Computed values

compound; case; functional; remark; result
bare W(110); "reaction [C2H5O]* + MoF6 → F* + [C2H5O]MoF5 at a full inhibitor layer of ethanol (bound by EtOH → C2H5O* + ½ H2; 6.7 per nm²), 1.48 nm² cell, gas at 10 Pa"; transition-state theory on r2SCAN+rVV10; "not checked against measurements; from a constrained structure, not a true saddle; the adsorbed precursor is ionized, so this holds only at about one per cell; the top may be a constrained point on the way into the layer; with estimated vibrations"; "log10(A / s⁻¹) for the reaction from the adsorbed state at 400 °C 12.2; log10[k(400 °C)/s⁻¹] for the adsorbed precursor state reacting 2.8"
clean (100) surface of TiN; "reaction [C8H17S]* + Ru(EtCp)2 → EtCp* + [C8H17S]Ru(EtCp) (Ru(EtCp)2 = bis(ethylcyclopentadienyl)ruthenium) at a full inhibitor layer of 1-octanethiol (bound by OctSH → C8H17S* + ½ H2; 5.6 per nm²), 1.78 nm² supercell, gas pressure 10 Pa"; transition-state theory on r2SCAN+rVV10; "not checked against measurements; from a constrained structure, not a true saddle; its electronic state is in doubt; with estimated vibrations"; "log10(A / s⁻¹) for the reaction from the adsorbed state at 250 °C 13.5; log10[k(250 °C)/s⁻¹] for the adsorbed precursor state reacting -111.1"